Simulation summary

Q: What does r2SCAN give for Ge3SnO8 (P2/m, No. 10)?
A: The directionally averaged hole effective mass (harmonic mean) is 1.354 m₀.